Simulation summary

Q: What does r2SCAN+rVV10 give for MnRuSe2 (#115) (T = 300 K)?
A: The phonon frequency below which 50% of the heat is carried for a grain size of 100 nm is 55 cm-1 and the phonon frequency below which 90% of the heat is carried for a grain size of 100 nm is 118 cm-1.